First-principles data

With r²SCAN+SOC, we obtain for Ta5W4Zn (P4/mmm) an average DOS within approximately ±0.2 eV of the Fermi level of 0.638 states/eV per atom.

Calculations on the (311) surface of fluorite-type PtIn2 (t_film = 9.6 Å) with DFT-PBEsol yield an average DOS within approximately ±0.2 eV of the Fermi level of 0.543 states/eV per atom.

With DFT (LDA), we obtain for the (001) surface of Pd2Zn3Al2 (C2/m) (t_film = 12.6 Å) an average DOS within approximately ±0.2 eV of the Fermi level of 0.379 states/eV per atom.

With DFT (LDA), we obtain for MoPd2 (Cmcm) an average DOS within approximately ±0.2 eV of the Fermi level of 0.574 states/eV per atom.

With DFT-r2SCAN, we obtain for the (010) surface of Fe2Zr3Si4 (C2/m) (t_film = 3.9 Å) an average DOS within approximately ±0.2 eV of the Fermi level of 0.603 states/eV per atom.

With DFT-PBEsol, we obtain for a film with its surfaces parallel to the (110) planes of ZrPd2In (≈7 Å thick, In → Ga substitution at the outermost In sites) (remark: doubtful) an average DOS within approximately ±0.2 eV of the Fermi level of 0.677 states/eV per atom.

Calculations on the (10-10) surface of HfPdSi (P-62m) (13.2 Å film) with DFT-r2SCAN yield an average DOS within approximately ±0.2 eV of the Fermi level of 0.304 states/eV per atom.

Calculations on a film with its surfaces parallel to the (110) planes of TiRu2Ni3Al4 (≈8 Å thick, Al → Ag substitution at the outermost Al sites) with HSE12s yield an average DOS within approximately ±0.2 eV of the Fermi level of 0.415 states/eV per atom.

With r²SCAN+rVV10, we obtain for the (001) surface of PdNi2P (Cmcm) (t_film = 9.7 Å) an average DOS within approximately ±0.2 eV of the Fermi level of 0.543 states/eV per atom.

With DFT-HSE06, we obtain for a film with its surfaces parallel to the (001) planes of Nb2W (≈10 Å thick, Nb → Mo substitution at the outermost Nb sites) an average DOS within approximately ±0.2 eV of the Fermi level of 1.193 states/eV per atom.

With DFT-HSE06, we obtain for a (100) film of BaMgAu2Zn (about 9 Å thick, with Ag for the outermost Au) an average DOS within approximately ±0.2 eV of the Fermi level of 0.450 states/eV per atom.

With r²SCAN+rVV10, we obtain for the (001) surface of NbPtSi (Pnma) (t_film = 14.7 Å) an average DOS within approximately ±0.2 eV of the Fermi level of 0.628 states/eV per atom.

With DFT (LDA), we obtain for the (010) surface of Cu2GeS2Se (Imm2) (t_film = 11.2 Å) an average DOS within approximately ±0.2 eV of the Fermi level of 0.041 states/eV per atom.

With DFT-HSE06, we obtain for the (101) surface of Mg4NiCu (P4/mcc) (8.0 Å film) an average DOS within approximately ±0.2 eV of the Fermi level of 0.331 states/eV per atom.

Calculations on SrFeO2Cl (C2/m) with DFT-PBEsol (remark: not the ground state) yield an average DOS within approximately ±0.2 eV of the Fermi level of 0.419 states/eV per atom, a spin polarization P close to the Fermi level of -60.08 %, a Hill-averaged shear modulus GH of 23.53 GPa, a polycrystalline Young's modulus (Hill) of 62.58 GPa, a largest single-site spin moment (m_max) of 3.124 Bohr magnetons and a Hill-averaged Poisson ratio of 0.330.

With r²SCAN-L, we obtain for the (110) surface of Mg2ScZn (P4mm) (t_film = 13.3 Å) an average DOS within approximately ±0.2 eV of the Fermi level of 0.766 states/eV per atom.

With mBEEF, we obtain for ordered Sn0.25Ge0.75 (I-42d) an average DOS within approximately ±0.2 eV of the Fermi level of 0.006 states/eV per atom.

Calculations on SrY4Rh5 (P4/mmm) with r²SCAN+SOC (remark: doubtful) yield an average DOS within approximately ±0.2 eV of the Fermi level of 0.468 states/eV per atom.

Calculations on MgIn2As2 (P63/mmc) with HSE12s yield an average DOS within approximately ±0.2 eV of the Fermi level of 0.046 states/eV per atom.

With vdW-DF3-opt1, we obtain for the (110) surface of LaYAl2 (P4/mmm) (20.6 Å film) an average DOS within approximately ±0.2 eV of the Fermi level of 0.554 states/eV per atom.

With DFT-r2SCAN, we obtain for ScHf3C2S2 (P3m1) an average DOS within approximately ±0.2 eV of the Fermi level of 0.312 states/eV per atom.

With r²SCAN+SOC, we obtain for the (100) surface of IrCu (C2/m) (t_film = 4.3 Å) an average DOS within approximately ±0.2 eV of the Fermi level of 1.467 states/eV per atom.

With HSEsol, we obtain for the (10-10) surface of EuHgPb (P63mc) (t_film = 8.6 Å) an average DOS within approximately ±0.2 eV of the Fermi level of 0.430 states/eV per atom, a spin polarization P close to the Fermi level of 40.49 % and a largest single-site spin moment (m_max) of 7.026 Bohr magnetons.

With HSE06+D3(BJ), we obtain for In3Se4 (R-3m) an average DOS within approximately ±0.2 eV of the Fermi level of 0.141 states/eV per atom.